Calculated properties

Task: estimate the rVV10 result for C₄H₄P₈ [P2₁/c, No. 14].
Answer: computed band gap 0.00 eV

Q: What does DFT (PBEsol) give for Tl₄Se₅Te [I4/m, No. 87]?
A: The computed band gap is 0.00 eV.